gaseous CaH⁺ (singlet, cation of: calcium monohydride) was studied in ωB97X-D3(BJ), where its Hirshfeld charge on the Ca atom equals 1.26 e and its Hirshfeld charge on the H atom equals -0.26 e.